{"compound": "MgVO3", "space_group": "Cmcm", "method": "r²SCAN", "net magnetic moment [μB per atom]": 0.20}
{"compound": "copper metavanadate", "space_group": "No. 2", "system": "-0.8% (001) biaxial strain", "method": "GGA-PBEsol", "net magnetic moment [μB per atom]": 0.11}
{"compound": "PdPt4Ni3", "space_group": "No. 139", "system": "+0.5% (110) biaxial strain", "method": "GGA-PBEsol", "net magnetic moment [μB per atom]": 0.45}
{"compound": "MnAl2Ge", "space_group": "No. 63", "system": "(100)-layered antiferromagnetic order", "method": "GGA-PBEsol", "net magnetic moment [μB per atom]": 0.00}